Computed values

Crystal  Symmetry  Method  Atomic volume [Å³ per atom]
tetragonal Mn$_2$Ni  #141  r²SCAN  12.6
orthorhombic Sr$_2$EuFeO$_5$  #69  r2SCAN+U  14.2
monoclinic RhTh$_4$Te$_2$Se  #10  r2SCAN+rVV10  29.0
SrPtZn2  R3m  r²SCAN  22.5
orthorhombic Ta$_5$Ga$_2$Sn  #69  r²SCAN  17.4
K2CaEuSb2  P-4m2  r2SCAN+rVV10  39.8
monoclinic ordered InGa$_{0.5}$Al$_{0.5}$Se$_3$  #15  r2SCAN+rVV10  25.8
tetragonal Y$_5$MgAu$_4$  #123  r²SCAN  24.0
triclinic TlYSn$_2$Cl$_8$  #2  r2SCAN+rVV10  29.8
monoclinic AgScSe$_2$  #8  r²SCAN  22.0
triclinic Cr$_3$Sb(PO$_4$)$_6$  #1  r2SCAN+U  12.4
La8CoIr2  C2/m  r²SCAN  32.8